| formula | space group | case | theory | antimony Bader net charge in the minimum-energy state [e] | local magnetic moment on Sb in the most stable configuration [μ_B] | relaxation volume in the lowest-energy state [Å3] | shortest Sb-Ni distance in the lowest-energy state [Å] | shortest Sb-Si distance in the lowest-energy state [Å] |
|---|---|---|---|---|---|---|---|---|
| NiSi₂ (nickel disilicide) | No. 225 | Sb hopping between interstitial positions | r²SCAN | 0.31 | 0 | 32.6 | 2.49 | 2.80 |